{"formula": "Ba3SrTa2O9", "sg": "P63/mmc", "case": "ε_biax = -2.4% in the (10-10) plane", "xc": "HSE06@PBE", "theoretical E_g [eV]": 5.6}
{"formula": "MgSnO2", "sg": "P3m1", "case": "on the lattice of MgZnO2", "xc": "DFT (LDA)", "remark": "doubtful: the gap is so narrow that the bands may be crossed or inverted", "theoretical E_g [eV]": 0.1}
{"formula": "L10 FeNi", "case": "ε_biax = +1% in the (001) plane", "xc": "PW91", "theoretical E_g [eV]": 0.0}
{"formula": "Pb2ZrTiO6", "sg": "R3m", "xc": "RPBE", "theoretical E_g [eV]": 2.8}